{"formula": "gaseous Al(dmae)3", "case": "dmae: 2-dimethylaminoethoxo", "xc": "PBE0-D3(BJ)", "shortest Al–O bond distance between the central atom and a ligand [Å]": 1.744, "d_max(Al-O), center to ligand [Å]": 1.772, "shortest Al–N bond distance between the central atom and a ligand [Å]": 2.103, "d_max(Al-N), center to ligand [Å]": 4.210, "intrinsic atomic orbital charge on the central Al [e]": 1.25, "net Bader charge on the Al center [e]": 2.54}